DFT results

We ran r²SCAN on NaScO<sub>2</sub> (I-42d, #122) (remark: without LO-TO splitting) and found that its highest Γ-point phonon frequency is 683 1/cm.
When HfGeO<sub>4</sub> (I4<sub>1</sub>/amd, #141) is calculated with GGA-PBEsol, the enthalpy of formation is -2.64 eV/atom.
We ran r²SCAN on Na<sub>2</sub>ScAsS<sub>4</sub> (P2/m, #10) and found that its lowest ω<sub>opt</sub>(Γ) (< 0 if imaginary) is -95.51 1/cm, its orientationally averaged electronic relative permittivity ε<sub>r</sub>,∞ is 7.463 and its n<sub>avg</sub> (long-wavelength limit, mean over directions) is 2.732.
When Ta<sub>2</sub>ZrWC<sub>2</sub> (P3m1, #156) is calculated with r²SCAN, the ρλ figure of merit for c-axis transport is 89.20 10⁻¹⁶ Ω m².
We ran r²SCAN on ordered PbS<sub>0.25</sub>Se<sub>0.5</sub>Te<sub>0.25</sub> (R3m, #160) and found that its V/N is 30.0 Å3/atom.
When YTi<sub>2</sub>Ru<sub>3</sub> (P4/mmm, #123) is calculated with GGA-PBEsol, the density of states within about 0.2 eV of the Fermi energy is 0.355 states/eV per atom, the shear modulus (VRH average) is 79.37 GPa, the VRH-averaged elastic modulus E is 208.4 GPa, the C11 is 350.0 GPa, the C12 is 97.94 GPa and the C13 is 114.2 GPa.
When chalcopyrite CuAlTe<sub>2</sub> (biaxial ε<sub>∥</sub> = -1.5%, (100) plane) is calculated with MACE-MPA-0+D3(BJ) (machine-learned potential), the E(ε) − E(0) is 2.504 meV per atom and the average in-plane normal stress (+ tensile, − compressive) is -0.999 GPa.
When SrRu<sub>2</sub>GeAs (I4mm, #107) (biaxial ε<sub>∥</sub> = +2%, (001) plane) is calculated with PET-OMat-S (machine-learned potential), the V/N is 20.2 Å3/atom.
We ran r²SCAN on La3In2Ga (P-3m1) (-1.5% uniaxial strain along [11-20]) and found that its a-axis lattice constant is 5.519 Å, its lattice constant c is 6.779 Å, its density is 6.730 g/cm^3, its nearest-neighbor distance averaged over all atoms is 3.322 Å, its d<sub>min</sub>(Ga–first shell) is 3.313 Å and its longest Ga–X distance (X = first-shell neighbor) is 3.389 Å.
We ran r²SCAN on ZrMoZn4 (F-43m) and found that its λ is 0.215 and its electron MFP at 300 K is 7.287 nm.
We ran PET-OMat-S (machine-learned potential) on ScY2N3 (Immm) and found that its lowest ω<sub>opt</sub>(Γ) (< 0 if imaginary) is -66.68 1/cm.
When Ta<sub>2</sub>NbRe (Fm-3m, #225) is calculated with r²SCAN, the V/N is 16.9 Å3/atom.
When zinc-blende Si<sub>0.5</sub>Ge<sub>0.5</sub> (F-43m, #216) ([110] axis strained by +2.25%, remaining dimensions unchanged) is calculated with GFN1-xTB (tight binding), the theoretical lowest direct bandgap is 1.724 eV.
We ran GGA-PBEsol on Cs4BeSb2 (R-3m) (on the lattice of Cs4BeAs2) and found that its static ε<sub>r</sub> is 8.0.
We ran GGA-PBEsol on Ga4AlP2Bi3 (Cm) and found that its density of states within about 0.4 eV of the Fermi energy is 0.078 states/eV per atom and its maximum zone-centre vibrational frequency of the computational cell is 394.9 1/cm.
When SrV2O6 (C2/m) is calculated with CHGNet 0.3.0 (machine-learned potential), the lowest ω<sub>opt</sub>(Γ) (< 0 if imaginary) is 57.23 1/cm.
We ran DD-RSH-CAM on ZnSiSb<sub>2</sub> (I-42d, #122) (biaxial ε<sub>∥</sub> = -0.5%, (100) plane) and found that its theoretical lowest direct bandgap is 1.241 eV.
When alpha-Sr<sub>2</sub>VO<sub>4</sub> is calculated with MACE-MPA-0 (machine-learned potential), the lowest ω<sub>opt</sub>(Γ) (< 0 if imaginary) is 94.61 1/cm.
When Ca<sub>2</sub>La<sub>4</sub>Mn<sub>2</sub>ON (I4/mmm, #139) is calculated with PET-OMat-S (machine-learned potential) (remark: without LO-TO splitting), the highest Γ-point phonon frequency is 330 1/cm.
When rhombohedral NaSc2BiO6 (R3, No. 146) is calculated with optPBE-vdW, the lowest ω<sub>opt</sub>(Γ) (< 0 if imaginary) is 142.8 1/cm.
When YAg<sub>2</sub>Si<sub>2</sub> (I4/mmm, #139) is calculated with WC, the density of states within about 0.2 eV of the Fermi energy is 0.207 states/eV per atom.
When La<sub>2</sub>GaSi (Pmc2<sub>1</sub>, #26) is calculated with GGA-PBEsol, the enthalpy of formation is -0.69 eV/atom.
We ran rSCAN on ordered Ba<sub>0.75</sub>Sr<sub>0.25</sub>O (Cmmm, #65) (remark: doubtful: it includes the strain energy of another functional's geometry) and found that its enthalpy of formation is -2.83 eV/atom.
When AlTaPt<sub>2</sub> (Pmm2, #25) is calculated with r²SCAN, the density of states within about 0.2 eV of the Fermi energy is 0.382 states/eV per atom, the average Fermi velocity is 5.323 10⁵ m/s, the orientationally averaged unscreened plasma frequency is 4.551 eV and the direction-averaged ρλ is 14.91 10⁻¹⁶ Ω m².
When ordered Mg<sub>0.5</sub>Zn<sub>0.5</sub>Se (P-4m2, #115) (at a pressure of 1 GPa) is calculated with PET-OMat-S (machine-learned potential), the V/N is 24.8 Å3/atom.
We ran PBEsol+DMFT on CaFeS2O8 (C2/m) and found that its max. long-lived d moment (PM state) is 3.873 μB and its largest equal-time local magnetic moment of any d shell is 3.889 μB.
We ran HSE06 on Pb2SrHf2O7 (I4/mmm) and found that its lowest ω<sub>opt</sub>(Γ) (< 0 if imaginary) is -103.7 1/cm.
When LuCoSi (P4/nmm, #129) is calculated with vdW-DF, the theoretical band gap E<sub>g</sub> is 0.00 eV.
When MgTaPt<sub>2</sub> (P4/mmm, #123) is calculated with PET-MAD-S 1.6 (machine-learned potential), the compression modulus is 147 GPa.
When Sr<sub>2</sub>Ca<sub>2</sub>Zn<sub>2</sub>P<sub>2</sub>BiSb (Cm, #8) is calculated with HSE06, the theoretical lowest direct bandgap is 0.742 eV.
When B1 CdO is calculated with r²SCAN, the a-axis lattice constant is 4.706 Å, the density is 8.184 g/cm^3, the nearest-neighbor distance averaged over all atoms is 2.353 Å, the d<sub>min</sub>(Cd–first shell) is 2.353 Å and the longest Cd–X distance (X = first-shell neighbor) is 2.353 Å. As measured, it has a = 4.69 Å (sodium chloride structure, 298 K) and a density of 8.15 g/cm³ (rock-salt).
We ran r²SCAN on Zr<sub>8</sub>AgAuIn<sub>2</sub> (C2/m, #12) (biaxial ε<sub>∥</sub> = +3%, (001) plane) (remark: doubtful) and found that its E(ε) − E(0) is 9.145 meV per atom.